Compound, Case, Method, Remark, Result
InSb, sodium incorporated on the indium sublattice, hybrid DFT (HSE06), this charge state isn't settled, dNN(Na–Sb) at q = 0 2.97 Å; off-center displacement of Na (charge state 0) 0.87 Å; dNN(Na–Sb) at q = -1 2.86 Å; off-center displacement of Na (charge state -1) 0.61 Å; dNN(Na–Sb) at q = -2 3.00 Å; off-center displacement of Na (charge state -2) 2.45 Å
AlSb, sodium incorporated on the aluminum sublattice, DD-RSH-CAM, -, dNN(Na–Sb) at q = 0 2.95 Å; off-center displacement of Na (charge state 0) 1.08 Å; dNN(Na–Sb) at q = -2 2.74 Å; off-center displacement of Na (charge state -2) 0.58 Å